Computed values

| crystal | symmetry | method | result |
|---|---|---|---|
| intermetallic NbRuRhSn | I-4m2, no. 119 | r2SCAN | formation energy -0.41 eV/atom |
| Mg6CuIn | I4/mmm | r2SCAN | states at the Fermi level per eV per atom of its element (Cu 3d) 0.076; states at the Fermi level per eV per atom of its element (In 5s) 0.074; states at the Fermi level per eV per atom of its element (In 5p) 0.50 |